- a-HfO2 between two TiN(001) contacts (5.2 extra O/nm²), Ti atom (bonded to 2 O at 1.85 to 2.20 Å and 4 N at 2.07 to 2.15 Å; bonded to the added O; in the electrode's outer plane) at O on N's site (in the electrode's outer plane) in a stack: r2SCAN ΔSCF (remark: atoms' shifts narrowly missed their lab check; one small model of the interface; the stack has a lower, rebuilt form) core-level Ti 2p binding-energy shift (relative to the same atom without the defect) 0.03 eV
- loss of one H atom from adsorbed CH2NH to the surface, forming CHNH* and H*, on Al-terminated RuAl(100): harmonic transition-state theory on RPBE//rev-vdW-DF2 log10 of the forward rate constant in s⁻¹ (200 °C) 8.0, log10 of the forward rate constant in s⁻¹ (300 °C) 8.9, log10 of the forward rate constant in s⁻¹ (400 °C) 9.6, log10 of the backward rate constant in s⁻¹ (300 °C, per site at unit coverages) 9.2, log10 of the reaction probability per collision from the gas (300 °C) 0.0
- 6-atom Ni cluster on hydroxylated α-Al2O3(0001), with 15.3 bridging OH per nm², lowest total energy among the structures sampled, no cluster-surface reaction: r2SCAN+rVV10 (remark: this method missed its lab check; may include a change of the surface itself; the flat form isn't level) energy to detach one atom as an isolated adatom 2.04 eV
- loss of one Cl atom from adsorbed AlCl3 to the surface, forming AlCl2* and Cl*, on Al-terminated Al3Ta(110): r2SCAN+rVV10//rev-vdW-DF2 (remark: this method puts whole depositions too far uphill) reaction energy (each species adsorbed separately) 0.56 eV
- 3C-SiC (F-43m), Rh on C's site: hybrid DFT (HSE06) distance from the Rh atom to its nearest neighbour, Si (charge +1) 2.17 Å, displacement of the Rh atom from the lattice site (charge +1) 0.00 Å
- gas-phase reaction Si(OH) → Si + OH: a collision-limit estimate on PBE0-D3(BJ) (remark: not checked against measurements) log10 of an upper bound on the high-pressure rate constant in s⁻¹ (200 °C) -37.3, log10 of an upper bound on the high-pressure rate constant in s⁻¹ (300 °C) -28.0, log10 of an upper bound on the high-pressure rate constant in s⁻¹ (400 °C) -21.5
- N2 adsorbed on Ir(111), with a quarter layer of O in fcc hollows (2×2), coverage 0.98 per nm², intact: rev-vdW-DF2 (remark: not checked against measurements) adsorption energy (negative if bound) -0.71 eV
- isolated neutral V–La atom pair, lowest-energy electronic state found: scalar-relativistic r2SCAN energy of the next electron configuration found above the lowest (1.8 Å apart) 0.35 eV, energy of the next electron configuration found above the lowest (2 Å apart) 0.14 eV, energy of the next electron configuration found above the lowest (2.2 Å apart) 0.03 eV
- Al substituting for Ni at the Σ7 (321)[-111] symmetric tilt grain boundary in CsCl-type NiAl, Ni site at 0.6 Å from the GB plane, 1 antisite/0.92 nm²: DFT (r2SCAN) (remark: not checked against measurements) segregation energy from a substitutional site in bulk NiAl (negative if bound) -0.29 eV
- columbium (Im-3m), Ru_{i} diffusion: DFT (r2SCAN) Bader charge of Ru (in the lowest state) -1.53 e, magnetic moment of Ru (in the lowest state) 0.0 μB, relaxation volume (in the lowest state) 22.9 Å³, shortest Ru-Nb distance (in the lowest state) 2.32 Å
- gas-phase dissociative electron attachment e⁻ + GaH2(SMe) → GaH2⁻ + SMe: B2GP-PLYP-D3(BJ)//ωB97X-D3(BJ) (remark: not checked against measurements) thermochemical threshold energy at 0 K 2.48 eV
- amorphous Ta2O5 with 4.7 OH per nm², reaction O-H* + HfCl4 → O-HfCl3* + HCl at a full inhibitor layer of ethanol (bound by EtOH + OH* → C2H5O* + H2O; 4.7 per nm²), less one molecule per cell,, 1.27 nm² cell, gas at 10 Pa: transition-state theory on rev-vdW-DF2//r2SCAN+rVV10 (remark: not checked against measurements; one patch of a glass that a learned potential made; the slab has a lower form; with estimated vibrations) log10 of the net rate per site in s⁻¹, ignoring competing reactions (150 °C) 4.2, log10 of the net rate per site in s⁻¹, ignoring competing reactions (250 °C) 4.1, log10 of the net rate per site in s⁻¹, ignoring competing reactions (350 °C) 4.1
- amorphous In-Ga-Zn oxide (In:Ga:Zn = 2:3:1), In atom (with a share of the trapped electrons; neighbours O at 2.14, 2.16, 2.17 and 2.28 Å; nearest metal In at 2.95 Å; 1.53 Å from the defect) at an O vacancy holding one H (charge -1; as H on metal; the missing O was bonded to 2 In, 1 Ga and 1 Zn; nearest metals In at 1.5 Å, In at 1.8 Å, In at 2.6 Å, In at 2.8 Å and Ga at 3.4 Å): HSE06 ΔSCF on r2SCAN geometries (remark: not checked against measurements; a learned potential made the glass; metals trap two of the electrons, and in HSE06 such forms are almost never as stable as charge +1; without the cell's charged background, about 0.2 eV higher per unit of positive charge) core-level In 3d binding-energy shift (relative to its element's mean in the defect-free film) -0.31 eV
- (0001) surface of β-Si3N4 covered by 6.0 NH2 and 6.0 NH per nm², reaction Hf-N-H* + AlCl3 → Hf-N-AlCl2* + HCl (next cycle's ligand exchange; following N-H* + HfCl4 → N-HfCl3* + HCl and then N-HfCl3* + NH3 → N-HfCl2(NH2)* + HCl and then N-HfCl2(NH2)* + NH3 → N-HfCl(NH2)2* + HCl and then N-HfCl(NH2)2* + NH3 → N-Hf(NH2)3* + HCl; the grafted Hf is bonded to one N and two NH2 of the surface), 1.50 nm² supercell: r2SCAN+rVV10 (remark: this method missed its lab check on barriers; the saddle may be that of another motion) activation barrier (from the adsorbed state) 1.24 eV, transition-state energy (relative to the separated reactants) -1.96 eV, reverse barrier (from an intermediate) 0.52 eV, overall barrier (largest rise from any state to a later one, desorption included) 1.70 eV
- the gas-phase dissociative ionization e⁻ + SiH2(CO) → SiH(CO)⁺ + H + 2 e⁻: PBE0-D3(BJ)//ωB97X-D3(BJ) (remark: not checked against measurements) thermochemical threshold energy at 0 K 11.21 eV
- second intermediate in the aqueous cleavage of the Si-C bond of Si(OH)3-C≡CH (a cluster model of a low-k film, as made or after a plasma) by F⁻, 3 further explicit waters, etchant at 1 mol/L, associative path; at this point: with the bond broken and a new group on the center: ωB97M-V/SMD//B3LYP-D4 intrinsic atomic orbital charge on the central Si 1.98 e, intrinsic atomic orbital charge on the leaving C -0.53 e, Si-F Wiberg bond order (new bond) 0.60